Calculated properties

Crystal	Case	Functional	Remark	Result
the reaction SiI2* → SiI* + I* on Si-terminated IrSi(011) (axes b < a < c)	-	rev-vdW-DF2	not checked against measurements; an adsorbate has partly split	Δ_rE for separately adsorbed species 0.01 eV
amorphous mixed oxide of indium, gallium and zinc in the atomic proportions 1:3:2	O atom (bonded to 2 Ga and 1 Zn at 1.82 to 1.99 Å), defect-free, quenched sample 4	HSE06 on r²SCAN geometries	such values missed their lab check; a learned potential made the glass	¹⁷O quadrupolar coupling constant C_Q 5.49 MHz
corundum (alumina)	Os-on-Al substitution (Os_{Al}), net spin 1 μB at charge 0 and 0 μB at charge -1	DD-r²SCAN	such barriers missed their lab check, and real ones can be far lower	height of the crossing point above the initial-state minimum in the configuration coordinate diagram, electron capture at q = 0 2.20 eV; Marcus-theory energy barrier to electron capture, initial charge 0 1.88 eV
the gas-phase dissociation Si(OH)(OtBu) → Si(OtBu) + OH	-	r²SCAN-D4//ωB97X-D3(BJ)	not checked against measurements	bond dissociation energy (BDE) at 0 K 5.14 eV